Computed values

AlCa₂O₆Ta in No. 148, (011̄5) surface plane
functional: r²SCAN
specific surface energy: 1.49 J m⁻²

Ir in No. 223
functional: r²SCAN
calculated density: 21.59 g/cm³
formation energy with respect to competing phases: 553 meV/atom
energy of cohesion: 6.57 eV per atom
DOS at the Fermi level: 1.40 per eV per atom
expt.: Ir (Fm-3m): density 22420 kg/m³ (at STP), cohesive energy 665 kJ/mol, or 6.89 eV per atom (atomisation enthalpy)

KTaW5S12 in Pm
functional: the study of doping limits (r²SCAN+rVV10, against HSE06's band edges)
p-type Fermi-level pinning energy above the valence-band maximum: 0.87 eV
n-type Fermi-level limit below EC: 0.94 eV
minimum of the electron and hole doping limits: 0.87 eV

Rb₃Se₄V in No. 217
functional: r²SCAN
V/N: 35.1 Å³ per atom

spinel ZnGa2O4 in Fd-3m
functional: r²SCAN+rVV10, averaged at 300 K
mean hole effective mass mh*: 2.05 m_e

ClNTh in No. 166
functional: r²SCAN+rVV10
ΔEf: -2.44 eV per atom

BN in P63/mmc
functional: a calculation of effective masses (r²SCAN on HSE06's structure, without spin-orbit coupling)
electron density-of-states effective mass: 0.65 m_e
density of states effective mass of holes mdh: 6.13 m_e
mean hole effective mass mh*: 1.17 m_e
closest approach in energy of the next band to the lowest conduction band in the vicinity of the CBM: 3.46 eV
smallest principal value of the conduction-band effective mass tensor: 0.35 m_e
largest principal value of the conduction-band effective mass tensor: 0.89 m_e

Ba₄Cu₃F₄NaS₄ in No. 111
functional: HSE06
V/N: 20.0 Å³ per atom

CoSn₈ in No. 189
functional: r²SCAN+rVV10
particle elongation (Gibbs–Wulff construction): 1.49
Wulff shape flatness: 1
fraction of the Wulff shape covered by the predominant {hkl} family: 47 %
area-weighted mean surface energy from the Wulff construction: 0.50 J m⁻²
energy of formation of a 5 nm nanocrystal: 0.228 eV per atom
particle sphericity from the Wulff construction: 0.93

Ac₈Ir₄Mg₇ in No. 147
functional: r²SCAN+rVV10
V/N: 32.8 Å³ per atom

Ir₂O₇Tl₂ in No. 227, (111) surface plane
functional: r²SCAN
specific surface energy: 1.22 J m⁻²

GeO₁₃Sc₂Ti₄ in No. 8
functional: r²SCAN
V/N: 11.7 Å³ per atom

TiSn2O6 in Cmm2
functional: an optimally tuned hybrid (PBE-based)
SR exact-exchange weight from optimal tuning: 26.2 %
⟨r²⟩ − ⟨r⟩² of the Wannier function used for tuning: 0.86 Å²

Y4GaSe3 in Pm-3m
functional: r²SCAN
modulus of rigidity: 47 GPa
Young's modulus (Y): 117 GPa

GeS₄SeZr₂ in No. 62
functional: r²SCAN
magnetic moment per atom: 0.00 μ_B/atom

BaN₃O₃Ti₄ in No. 139, compare: mixture
functional: RPBE
volume V from the Hammer–Hansen–Nørskov functional (RPBE): 12.13 Å³ per atom
E_form (GGA-RPBE): -2.099 eV per atom

CsGe₂N₆Sc₈Th in No. 59
functional: r²SCAN
modulus of rigidity: 48 GPa
Young's modulus (Y): 113 GPa

Bi5Sb3O16 in P-1
functional: HSE06
V/N: 13.5 Å³ per atom

O₃₃Ta₂₈ in No. 38
functional: r²SCAN
ΔEf: -2.28 eV per atom

Hf₂Li₁₂Mg₃N₁₈Zr₇ in No. 8, V(N)×, N-rich growth conditions
functional: r²SCAN
E_f: 4.19 eV

Au₂CaTm in No. 225
functional: r²SCAN
modulus of rigidity: 28 GPa
Young's modulus (Y): 77 GPa

V₂(OH)₂C in No. 12, (001) surface plane
functional: r²SCAN+D4
E_vac − E_VBM: 1.59 eV

GdTa7O19 in P-6c2
functional: r²SCAN
remark: the magnetic order is undecided
magnetic moment per atom: 0.26 μ_B/atom

B₂CsTa₈Te₈ in No. 83
functional: r²SCAN
ΔEf: -0.62 eV per atom

rock-salt HfN, (100) surface plane, sites: 2
functional: the study of adsorption in the RPA (on RPBE's orbitals and structures)
RPA energy of atop CO relative to its most stable non-atop site: 0.03 eV

B₈BaIrLa₃Ru₇ in No. 2
functional: r²SCAN
surface energy γ of the lowest-energy face in its most stable termination: 0.40 J m⁻²
work function of the most stable termination of the lowest-energy surface: 1.99 eV

GaRu₃Y₂ in No. 166
functional: r²SCAN
calculated density: 8.51 g/cm³
formation energy with respect to competing phases: 2 meV/atom
energy of cohesion: 5.45 eV per atom
DOS at the Fermi level: 0.60 per eV per atom

DyRuSi₂ in No. 71
functional: r²SCAN
bulk modulus K: 133 GPa

AsBFe in No. 63
functional: r²SCAN
ΔEf: 0.06 eV per atom

full-Heusler Pd₂ScSn, (331) surface plane
functional: r²SCAN
workfunction: 4.32 eV

BaPdS in No. 63
functional: r²SCAN
calculated density: 5.97 g/cm³
formation energy with respect to competing phases: 176 meV/atom
energy of cohesion: 4.46 eV per atom

CoGa3(BO3)4 in R-3
functional: r²SCAN
calculated density: 4.98 g/cm³
formation energy with respect to competing phases: 16 meV/atom
energy of cohesion: 5.83 eV per atom